Computed values

| Crystal | Space group | Case | Functional | Result |
|---|---|---|---|---|
| As4HgSSc4 | R3m | - | HISS | electron band mass 0.38 m_0 |
| Nb2In | I4/mmm | - | PBEsol | atomic volume 18.8 Å³/atom |
| Ag4AlInSc6 | I4/mmm | cell parameters taken from Sc6Cu4AlIn | r²SCAN | mean nearest-neighbor separation 2.853 Å; average of the 8 shortest interatomic distances from the Ag site 2.859 Å |
| Re2N | P63/mmc | - | PBEsol | electronic DOS in a window of about ±0.2 eV centered on the Fermi energy 0.371 states/eV per atom |
| NiOZr3 | Cmcm | +1.5% biaxial (010) strain at constant perpendicular cell length | r²SCAN | lowest zone-centre optic mode frequency (negative when imaginary) 87.67 1/cm |
| NiSiTa | F-43m | P = 20 GPa | HSE12s | lowest zone-centre optic mode frequency (negative when imaginary) 278.8 1/cm |
| Be3SeTe3Zn | Pm | under biaxial strain of -2% in the (100) plane | GFN1-xTB (tight binding) | atomic volume 21.5 Å³/atom |
| CoGeMg | P4/nmm | under biaxial strain of +1.5% in the (001) plane | PBEsol | electronic DOS in a window of about ±0.2 eV centered on the Fermi energy 0.701 states/eV per atom; strain-induced change in total energy 3.635 meV per atom; mean in-plane stress σ∥ (positive = tensile) 2.331 GPa |
| Pt8Ta | I4/mmm | uniaxially strained by +1.6% along [100] | GFN1-xTB (tight binding) | strain-induced change in total energy 0.810 meV per atom; tension-positive uniaxial stress 1.177 GPa |
| Cd2SiO4 | Fddd | - | r²SCAN | formation energy from the elements -2.07 eV/atom |
| AsGa2In2Sb3 | P-4m2 | - | r²SCAN | density 5.542 g/cm³; mean nearest-neighbor separation 2.666 Å; lattice parameter a 4.403 Å; cell parameter along the c axis 12.51 Å; average of the 4 shortest interatomic distances from the Ga site 2.669 Å |
| Sc6SnSiO2 | Fm-3m | - | HSE06 | atomic volume 16.6 Å³/atom |